Simulation summary

H₂ interstitial in amorphous InGaZnO₄ with a low mass density of 5.24 g cm⁻³; r²SCAN (remark: a learned potential made the glass; not checked against measurements); standard deviation over sites beside voids of the lowest single-hop barrier (charge 0, from H2 to one H on metal and a hydroxyl): 0.22 eV; standard deviation over sites beside voids of the lowest single-hop barrier (charge 0, H2 moves to another place): 0.56 eV
H-covered (0001̄) surface of 4H-SiC, neutral N atom on C's site, surface cell area 0.98 nm²; r2SCAN+rVV10 (remark: this method missed its lab check; its electronic state is in doubt); segregation energy from the fifth atomic layer to the top atomic layer (negative if favourable): 0.66 eV